SCAN+rVV10 gives an As substitutional on O in cubic strontium titanium oxide in Pm-3m, No. 221 (1 in every 24 substituted) (remark: doubtful: it includes the strain energy of another functional's geometry) a substitutional energy of 9.9 eV. r2SCAN predicts that a Cu substitutional on Zn in O6Ra2TeZn in Fm-3m, No. 225 (1 in every 4 substituted) has a substitutional energy of 2.4 eV. r2SCAN predicts that a Sn substitutional on In (next to 2 In and 10 Sr) in strontium indium oxide Sr7In3O2 in P2/m, No. 10 (1 in every 6 substituted) has a substitutional energy of -0.5 eV. r²SCAN+SOC gives a Si substitutional on Ga (next to 2 N) in As3Ga4N in Amm2, No. 38 (1 in every 16 substituted) (remark: doubtful: it includes the strain energy of another functional's geometry) a substitutional energy of -0.2 eV. LDA predicts that a Ge substitutional on As in ordered InP0.75As0.25 in Pmm2, No. 25 (1 in every 4 substituted) has a substitutional energy of 1.2 eV. PBEsol predicts that Bi substituting for Si (site 1 of 3) in breyite (CaSiO3) in P-1 (1 in 6) has a substitutional energy of 7.6 eV. r²SCAN+D4 predicts that a Cd substitutional on Ga (site 1 of 4) in AlAs2Ga4P3 in R3m, No. 160 (1 in every 16 substituted) has a substitutional energy of 1.5 eV. PBEsol predicts that a Cu substitutional on Ni in manganese nickel nitride MnNiN2 in I-42d, No. 122 (1 in every 8 substituted) has a substitutional energy of 0.7 eV.